DFT results

Formula, Symmetry, Case, Theory, Electron affinity [eV]
ordered Ga0.8Al0.2Sb (100), "Imm2, orthorhombic", 8.8 Å film, r²SCAN, 3.93